1. interstitial O in amorphous InGaZnO4, charge -2, as an oxide ion, with O bonded to Ga at 1.98 Å, In at 2.09 Å, Zn at 2.09 Å, In at 2.38 Å: DFT (r2SCAN) (remark: a learned potential made the glass) harmonic frequency of the defect's highest localized mode with the host clamped 520 1/cm, AIM charge q(O) of that atom -1.30 e